According to r2SCAN ΔSCF on r2SCAN+rVV10 geometries, a Cr atom (in C5CrO5; bonded to 5 C, and to N of the surface) of the adsorbed product of the step Cr(CO)6 → Cr(CO)5* + CO on NH2/NH-terminated β-Si3N4(0001) with 6.0 NH2 nm⁻² and 6.0 NH nm⁻² (surface coverage 0.67 nm⁻²) (remark: its lab check passed, but had no case like this; its calibration, in a metal, may not carry over; the product may have lower forms; less sure for a transition metal in a compound) has a Cr 2p3/2 BE (vs. E_vac of the adsorbate-free surface, one-point calibration to experiment) of 579.01 eV.